First-principles data

## SiO$_{2}$ on (001) silicon (model 3), Si dangling bond (backed by three Si, a centre of the Pb family) with N in place of the Si near the interface, 0.9 angstroms inside the silicon from interface 1
DFT-HSE06 results
remark: one site in one model; not checked against measurements
passivation reaction energy (negative if exothermic) exchanging atoms with N2 molecules and Si (Fermi level at mid-gap of Si): -1.82 eV

## Si3≡Si• center with its central Si replaced by N near the interface between Al$_{2}$O$_{3}$ and Si(001), 0.9 Å below the upper Al$_{2}$O$_{3}$/Si(001) interface (interface 1), in the Si
DFT-HSE06 results
remark: one site in one model; not checked against measurements
passivation reaction energy (negative if exothermic) exchanging atoms with N2 molecules and Si (Fermi level at mid-gap of Si): -1.38 eV